DD-r2SCAN + one-dimensional multiphonon theory with HSE06 coupling gives substitutional Sb on the Si site in β-Si3N4 (net spin moment: 1 μB for charge 0, 0 μB for charge -1, metastable defect configuration for charge 0) (remark: it has rearranged away from the named sites; one charge is never the lowest (negative U); from an extrapolated curve; other routes probably dominate; near or past the s-wave limit, so it only shows fast capture; such values missed their lab check badly, and real capture can be far faster) a direct multiphonon-emission cross section for valence-band hole capture at 300 K, q = -1 of 4.2e-17 cm².

r2SCAN + one-dimensional multiphonon theory with HSE06 coupling gives the Ti interstitial in 4H-SiC (spin magnetic moments of 2 and 3 μB in charge states +2 and +1, respectively) (remark: from an extrapolated curve; other routes probably dominate; depends on where the coupling is taken; such values missed their lab check badly, and real capture can be far faster) a direct multiphonon electron capture cross-section at 300 K, charge state +2 of 2.9e-19 cm².

HISS + one-dimensional multiphonon theory with HSE06 coupling predicts that a Zn-site vacancy in wurtzite ZnO (spin magnetic moments of 3 and 2 μB in charge states +1 and 0, respectively) (remark: from an extrapolated curve; other routes probably dominate; such values missed their lab check badly, and real capture can be far faster) has a direct multiphonon electron capture cross-section at 300 K, charge state +1 of 5.1e-21 cm².

HISS + one-dimensional multiphonon theory with HSE06 coupling gives Pt on a lattice site in diamond cubic Si (spin magnetic moments of 0 and 1 μB in charge states 0 and -1, respectively) (remark: the spin is unsure; the carrier changes its orbital on the way; from an extrapolated curve; such values missed their lab check badly, and real capture can be far faster) a direct multiphonon electron capture cross-section at 300 K, charge state 0 of 6.6e-17 cm².

HISS + one-dimensional multiphonon theory with HSE06 coupling gives In on Ga's site next to a vacancy of N in wurtzite GaN (P63mc) (net spin 0 μB at charge +1 and 1 μB at charge 0) (remark: the carrier changes its orbital on the way; from an extrapolated curve; other routes probably dominate; such values missed their lab check badly, and real capture can be far faster) a direct multiphonon electron capture cross-section at 300 K, charge state +1 of 8.8e-16 cm².

DD-r2SCAN + one-dimensional multiphonon theory with HSE06 coupling predicts that substitutional Pt on the Ga site in zinc-blende GaAs (spin magnetic moments of 2 and 3 μB in charge states +1 and 0, respectively) (remark: the spin is unsure; from an extrapolated curve; such values missed their lab check badly, and real capture can be far faster) has a direct multiphonon-emission cross section for valence-band hole capture at 300 K, q = 0 of 3.9e-15 cm².

HSE06 + one-dimensional multiphonon theory predicts that interstitial Mo in monoclinic HfO2 (P21/c) (net spin 1 μB at charge +1 and 0 μB at charge 0) (remark: the spin is unsure; other routes probably dominate; such values missed their lab check badly, and real capture can be far faster) has a direct multiphonon electron capture cross-section at 300 K, charge state +1 of 1.9e-15 cm², a direct multiphonon electron capture cross-section at 150 K, charge state +1 of 2.3e-15 cm², a direct multiphonon electron capture cross-section at 450 K, charge state +1 of 2e-15 cm², an electron capture coefficient Cn at 300 K by direct multiphonon capture, initial charge state +1 of 1.8e-08 cm³/s and an activation energy of the electron capture cross-section near 300 K, charge state +1 of 0.00 eV.

DD-r2SCAN + one-dimensional multiphonon theory with HSE06 coupling gives interstitial C in alpha-quartz SiO2 (P3221) (net spin 1 μB at charge -1 and 0 μB at charge -2) (remark: the repulsion is overstated; depends on where the coupling is taken; such values missed their lab check badly, and real capture can be far faster) a direct multiphonon electron capture cross-section at 300 K, charge state -1 of 1.3e-20 cm².

HSE06 + one-dimensional multiphonon theory gives Se on O's site in InGaZnO4 (P2/m) (with its cations ordered, on the O site with 1 Ga + 3 In neighbours at a mean 2.15 Å, net spin 1 μB at charge +3 and 0 μB at charge +2, in a metastable form at charge +2) (remark: it has rearranged away from the named sites; one charge is never the lowest (negative U); an unsure charge correction; one vibration describes it poorly; the repulsion is overstated; depends on where the coupling is taken; such values missed their lab check badly, and real capture can be far faster) a direct multiphonon-emission cross section for valence-band hole capture at 300 K, q = +2 of 5.3e-24 cm², a direct multiphonon-emission cross section for valence-band hole capture at 450 K, q = +2 of 6.4e-23 cm², a direct multiphonon hole capture coefficient at 300 K for the defect in charge state +2 of 4.3e-17 cm³/s and an Ea(σp) near 300 K, q = +2 before capture of 0.17 eV.

HISS + one-dimensional multiphonon theory with HSE06 coupling predicts that Pt on Hf's site in HfZrO4 (Pc) (net spin 0 μB at charge 0 and 1 μB at charge -1) (remark: the host also self-traps holes; other routes probably dominate; depends on where the coupling is taken; such values missed their lab check badly, and real capture can be far faster) has a direct multiphonon-emission cross section for valence-band hole capture at 300 K, q = -1 of 1.2e-20 cm².

DD-r2SCAN + one-dimensional multiphonon theory with HSE06 coupling gives the Ir interstitial in alpha-Al2O3 (net spin moment: 1 μB for charge 0, 0 μB for charge -1, metastable defect configuration for charge 0) (remark: one charge is never the lowest (negative U); such values missed their lab check badly, and real capture can be far faster) a direct multiphonon electron capture cross-section at 300 K, charge state 0 of 7.2e-24 cm².

HSE06 + one-dimensional multiphonon theory gives substitutional Ag on the Ti site in rutile (TiO2) (spin magnetic moments of 1 and 0 μB in charge states -2 and -3, respectively) (remark: depends on the cell's size; the host also self-traps holes; from an extrapolated curve; other routes probably dominate; depends on where the coupling is taken; such values missed their lab check badly, and real capture can be far faster) a direct multiphonon-emission cross section for valence-band hole capture at 300 K, q = -3 of 9.4e-23 cm², a direct multiphonon-emission cross section for valence-band hole capture at 150 K, q = -3 of 6.7e-23 cm², a direct multiphonon-emission cross section for valence-band hole capture at 450 K, q = -3 of 2e-22 cm², a direct multiphonon hole capture coefficient at 300 K for the defect in charge state -3 of 6.8e-16 cm³/s and an Ea(σp) near 300 K, q = -3 before capture of 0.03 eV.

HISS + one-dimensional multiphonon theory with HSE06 coupling predicts that Ga on As's site in CuAu-I ordered InGaAs2 (P-4m2) (net spin 0 μB at charge 0 and 1 μB at charge -1) (remark: from an extrapolated curve; other routes probably dominate; such values missed their lab check badly, and real capture can be far faster) has a direct multiphonon-emission cross section for valence-band hole capture at 300 K, q = -1 of 4.4e-18 cm².

HSE06 + one-dimensional multiphonon theory gives an O-site vacancy in sinoite (Si2N2O) (spin magnetic moments of 1 and 0 μB in charge states +1 and 0, respectively) (remark: one charge is never the lowest (negative U); such values missed their lab check badly, and real capture can be far faster) a direct multiphonon-emission cross section for valence-band hole capture at 300 K, q = 0 of 7.8e-15 cm², a direct multiphonon-emission cross section for valence-band hole capture at 150 K, q = 0 of 1.1e-14 cm², a direct multiphonon-emission cross section for valence-band hole capture at 450 K, q = 0 of 6.2e-15 cm², a direct multiphonon hole capture coefficient at 300 K for the defect in charge state 0 of 5.9e-08 cm³/s and an Ea(σp) near 300 K, q = 0 before capture of -0.01 eV.

r2SCAN + one-dimensional multiphonon theory with HSE06 coupling gives substitutional Ru on the Ga site in zinc-blende GaP (F-43m, no. 216) (spin magnetic moments of 0 and 1 μB in charge states +1 and 0, respectively) (remark: other routes probably dominate; such values missed their lab check badly, and real capture can be far faster) a direct multiphonon-emission cross section for valence-band hole capture at 300 K, q = 0 of 4e-19 cm².

DD-r2SCAN + one-dimensional multiphonon theory with HSE06 coupling gives substitutional N on the O site in monoclinic Ga2O3 (3-fold Ga-coordinated O site, mean distance 1.91 Å, total magnetic moment 1 μB for q = +2 and 0 μB for q = +1, metastable configuration for q = +1) (remark: the host also self-traps holes; the repulsion is overstated; such values missed their lab check badly, and real capture can be far faster) a direct multiphonon-emission cross section for valence-band hole capture at 300 K, q = +1 of 1.2e-21 cm².

HSE06 + one-dimensional multiphonon theory gives Si on Zr's site in monoclinic ZrO2 (P21/c) (net spin 0 μB at charge 0 and 1 μB at charge -1, in a metastable form at charge 0) (remark: from an extrapolated curve; such values missed their lab check badly, and real capture can be far faster) a direct multiphonon electron capture cross-section at 300 K, charge state 0 of 6.3e-18 cm², a direct multiphonon electron capture cross-section at 150 K, charge state 0 of 3.2e-20 cm², a direct multiphonon electron capture cross-section at 450 K, charge state 0 of 6.1e-17 cm², an electron capture coefficient Cn at 300 K by direct multiphonon capture, initial charge state 0 of 4.2e-11 cm³/s and an activation energy of the electron capture cross-section near 300 K, charge state 0 of 0.17 eV.